- a free-standing (111) film of 5 cation layers cut from polar orthorhombic (Pca21) ZrO2, polar axis c, with 2 × (OH⁻ added on the positive face and H⁺ added on the negative face) per 46 Å² cell: one-shot HSE06 on r²SCAN+rVV10 orbitals and geometries (remark: not checked against measurements; sensitive to the arrangement of H) Δ(E_vac − E_VBM) relative to the bare film (bulk VBM, mean of the two faces) -1.69 eV
- slab model of the antipolar orthorhombic Pbca HfO2 (011) surface (free-standing, 8 cation layers), indices for (a, b, c) = (10.0, 5.2, 5.0) Å, 3 H2O(ads) per 72 Å² on each side: one-shot HSE06 on r²SCAN+rVV10 orbitals and geometries (remark: not checked against measurements; sensitive to the arrangement of H) Δ(E_vac − E_VBM) relative to the bare film (bulk VBM, mean of the two faces) -0.11 eV
- a free-standing (111) film of 5 cation layers cut from polar orthorhombic (Pca21) Hf0.5Zr0.5O2, polar axis c, Hf and Zr in alternate planes, with 1 × (NH2⁻ added on the positive face and H⁺ added on the negative face) per 45 Å² cell: one-shot HSE06 on r²SCAN+rVV10 orbitals and geometries (remark: not checked against measurements; sensitive to the arrangement of H) Δ(E_vac − E_VBM) relative to the bare film (bulk VBM, mean of the two faces) -0.79 eV